Calculated properties

Crystal & Space group & Case & Method & Remark & Substitutional energy [eV] \\
\hline
CaZn$_{2}$Ga$_{3}$ & No. 191 & Al substitutional on Zn, 1 of 12 replaced & HSE06 & - & 0.24 \\
CdI2-type ZrTe$_{2}$ & - & Ba substitutional on Zr, 1 of 9 replaced & PET-OMat-S (machine-learned potential) & doubtful: it includes the strain energy of another functional's geometry & 1.16 \\
V$_{3}$Ag$_{2}$ & No. 139 & Ti substitutional on vanadium (8-fold site), 1 of 15 replaced & r2SCAN & - & 0.39 \\
Nb$_{3}$In & No. 223 & W substitutional on Nb, 1 of 24 replaced & HSE06 & doubtful: it includes the strain energy of another functional's geometry & 0.66 \\
GaB$_{4}$P$_{5}$ & No. 160 & Al substitutional on Ga, 1 of 4 replaced & r2SCAN+SOC & doubtful: it includes the strain energy of another functional's geometry & -0.32 \\
Mg3Pb3P2TeO14 & P321 & Sb substituting for P, 1 in 4 & r2SCAN & - & 5.31 \\
Au$_{2}$Ag & No. 70 & Mg substitutional on Ag, 1 of 8 replaced & PET-OMat-S (machine-learned potential) & - & -1.37 \\
Ti$_{5}$VC$_{2}$N$_{4}$ & No. 8 & Hf substitutional on Ti (site 4 of 5), 1 of 15 replaced & LDA & doubtful: it includes the strain energy of another functional's geometry & 0.14 \\